## hexagonal NbAl<sub>3</sub>B<sub>8</sub> [P6/mmm, #191]
r²SCAN results
V/N: 8.6 Å³ per atom

## chalcopyrite ZnGeN<sub>2</sub>, temperature: 300, carriers: electrons, doping: 19
r²SCAN results
best-to-worst-axis S²σ ratio at 300 K from AMSET, at the electron concentration that maximizes the best-axis S²σ: 1.0
peak n-type ZT at 300 K with an assumed lattice thermal conductivity: 0.16
deformation potential constant E<sub>1</sub> for electrons: 6.7 eV
electronic dielectric constant supplied to AMSET: 5.7
zero-frequency dielectric constant ε(0) given to AMSET: 10.2
effective polar phonon energy: 80 meV

## monoclinic Na<sub>2</sub>Pd<sub>5</sub>P<sub>3</sub> [C2/c, #15], (111) facet
r²SCAN results
work function Φ: 3.53 eV

## orthorhombic AcMgSb<sub>2</sub> [Pbcm, #57]
r²SCAN results
spin polarization of the current (negative for minority spin): 0.00 %
minimum plasma energy ħω_p over all directions: 0.80 eV
largest principal component of the r2SCAN plasma frequency tensor: 4.92 eV
ρλ: 53.3 10⁻¹⁶ Ω m²
best-axis ρλ product: 21.5 10⁻¹⁶ Ω m²
worst-axis ρλ product: 304.1 10⁻¹⁶ Ω m²

## Ra7BaPd2Te2 [P-3m1]
r2SCAN+rVV10 results
E<sub>f</sub>: -0.81 eV per atom

## tetragonal SrCa<sub>4</sub>Ir [I4/m, #87]
r²SCAN results
net spin moment: 0.00 μB/atom

## Ti2AlC [R-3m]
r²SCAN results
V/N: 13.9 Å³ per atom

## cubic Na<sub>12</sub>Sr<sub>4</sub>Cd<sub>4</sub>GeTe<sub>12</sub> [I23, #197]
r²SCAN results
bulk modulus B<sub>0</sub>: 24 GPa

## tetragonal HgNiPtO<sub>4</sub> [P4<sub>1</sub>22, #91]
r2SCAN+U results
crystallographic density D<sub>x</sub>: 9.90 g/cm^3
energy above the convex hull of competing phases: -22 meV/atom

## Cd4Te3S [P3m1]
r²SCAN results
net spin moment: 0.00 μB/atom

## trigonal KNaCu<sub>6</sub>S<sub>4</sub> [P-3m1, #164]
r²SCAN results
r2SCAN high-frequency relative permittivity: 6.02

## tetragonal Li<sub>5</sub>CoN<sub>4</sub> [P4/m, #83]
r²SCAN results
bulk modulus B<sub>0</sub>: 116 GPa